DFT results

| Formula | Space group | System | Theory | Remark | Result |
|---|---|---|---|---|---|
| Sn₃Pd₁₂Nb | P4/mmm, no. 123 | As incorporated on the Sn sublattice (As_Sn) (site 2 of 2), 1/6 substitution | HSE06 | doubtful: it includes the strain energy of another functional's geometry | energy of substitution 1.53 eV |
| RhScLaSi₂ | I4̄m2, no. 119 | - | vdW-DF-cx | - | density of states within about 0.4 eV of the Fermi energy 0.442 states/eV per atom |
| PtInF6 | C2/m | sheet, 1 layer | PBEsol | doubtful: the average over energy may be far from the value at the Fermi level itself, and can even change the other way | density of states within about 0.2 eV of the Fermi energy 0.642 states/eV per atom |
| Rh₈La₃Sr | R3m, no. 160 | neutral Sr antisite on the La site (Sr_La) (next to 1 La, 12 Rh and 3 Sr), 36-atom supercell, referenced to the pure elements | HSE06 | doubtful: it includes the strain energy of another functional's geometry | formation enthalpy 1.42 eV |
| Al₆GaP₂As₅ | R3m, no. 160 | Sn incorporated on the Al sublattice (Sn_Al) (site 6 of 6), 1/18 substitution | mBEEF | doubtful | total spin magnetic moment of the cell 0.250 Bohr magnetons; largest local spin magnetic moment μ_spin 0.051 Bohr magnetons |
| Cu₂Y₂O₅(010) | C2/m, no. 12 | 3.9 Å slab | r2SCAN+rVV10+SOC | - | specific surface energy 1.46 J/m² |
| Bi₂AlGa(110) | I4̄2d, no. 122 | 4.5 Å slab | LDA | - | CBM depth below vacuum 3.68 eV |
| Al₃Cu₂Ni₂(112̄0) | R3m, no. 160 | 5.4 Å slab | r²SCAN | - | specific surface energy 1.50 J/m² |